Simulation summary

At the PBE0-D3(BJ) on r2SCAN+rVV10 geometries level, the reaction Si-O + HF → Si-F + H-O of one molecule with one Si-O bond in borosilicate glass with four B to 15 Si (modelled as Si30B8O72) (lowest found in a search over such bonds) (remark: the same calculation in r2SCAN+rVV10 missed its lab check on reaction energies; the glass is a bond-switching model) shows a product-state energy with the free molecule plus empty glass as the zero of energy (negative = more stable) of -0.93 eV.
At the r2SCAN with semicore states level, an O atom (bonded to 2 Ga and 1 Zn at 1.81 to 1.91 Å) in a-Ga-Zn-O (cation ratio Ga:Zn = 1:1) (pristine, quenched model 1) (remark: such values missed their lab check; a learned potential made the glass) shows an electric quadrupole coupling constant C_Q of the O-17 nucleus of 5.69 MHz.